1. AlHI2 adsorbed on Al/Ni-terminated NiAl(110): rev-vdW-DF2 nearest-neighbour Al_ads–Ni_surf distance 2.41 Å, shortest Al_ads–Al_surf distance 2.84 Å, nearest-neighbour H_ads–Ni_surf distance 1.56 Å, nearest-neighbour I_ads–Al_surf distance 3.25 Å, length of the Al–H bond in the adsorbed state 1.86 Å, length of the Al–I bond in the adsorbed state 2.57 Å